interface of PbSnO3 with BaHf0.5Zr0.5O3 on a (001) BaHf0.5Zr0.5O3 substrate by a dielectric-dependent hybrid + spin-orbit coupling => band offset VBM(first layer) − VBM(second layer) 0.710 eV, calculated energy gap of the first layer 2.809 eV, calculated energy gap of the second layer 5.394 eV
Na(110) deposited on rock salt-type NbN(110) by r2SCAN+rVV10 => equilibrium interfacial distance d0 1.83 Å
Cr3Si/6H-SiC(000-1) interface by r2SCAN with HSE06 band edges (remark: this method failed its lab check) => Schottky barrier Φn 0.97 eV, Schottky barrier Φp 1.94 eV
RuAl(110) deposited on Sn-terminated 211 MAX-type Ti2SnC(0001) by r2SCAN+rVV10 => equilibrium interfacial distance d0 2.40 Å
amorphous Si0.8In0.2O1.9 on 4H-SiC by r2SCAN with hybrid band edges (remark: a learned potential made the glass) => valence-edge offset (hole barrier) 3.006 eV
Cmcm HfGe2(010) on Pnma La2TiO5(001) by r2SCAN+rVV10 with HSE06 band edges (remark: this method failed a lab check: a barrier's change between two metals on one substrate) => Schottky barrier Φn 0.95 eV, Schottky barrier Φp 4.14 eV
F-43m GaP(110)/P4_2/m PdS(110) by r2SCAN+rVV10 => separation work 0.96 J m⁻², shortest interatomic distance across the interface 2.11 Å, interface dipole -0.71 eV
ScIr/Si(111) interface by DFT-r2SCAN => interfacial energy γ 0.33 J m⁻²
GaN channel with an a-Be0.8La0.2O1.1 dielectric by r2SCAN with hybrid band edges (remark: a learned potential made the glass; this method failed a lab check: barrier for electrons) => conduction-edge offset (insulator relative to the semiconductor) 2.458 eV
P-3m1 ZrTe2(0001)/Pmc2_1 AlInN2(110) [wurtzite (10-10)] by r2SCAN+rVV10 (remark: this method failed a lab check: work of separation) => separation work 0.55 J m⁻²
F-43m BN(100) grown on R-3 BaSnF6(10-10) by r2SCAN+rVV10 with HSE06 band edges => band offset VBM(film) − VBM(substrate) 4.68 eV, band offset CBM(film) − CBM(substrate) 2.72 eV
Fm-3m PbTe(110)/F-43m GaP(110) by r2SCAN+rVV10 => separation work 0.55 J m⁻², shortest interatomic distance across the interface 2.69 Å, interface dipole -0.85 eV
P4_12_12 Ti5Si4(001)/P6_3/mmc Ta4AlC3(0001) by r2SCAN+rVV10 => separation work 3.75 J m⁻², shortest interatomic distance across the interface 2.46 Å, junction contact potential -0.54 eV
crystalline MoTaN2 on amorphous HfSiO4 with 4.5 O/nm² between them by DFT-r2SCAN (remark: a learned potential made the glass; this method failed its lab check) => effective work function 5.092 eV
monolayer MoSe2 on Bi(0001) by r2SCAN+rVV10 with HSE06 band edges (remark: this method failed a lab check: a barrier's change between two contacts, against spectra) => Schottky barrier Φn 0.272 eV, Schottky barrier Φp 1.533 eV
WGe2 on c-BN(001) by DFT-r2SCAN => interfacial energy γ 4.48 J m⁻²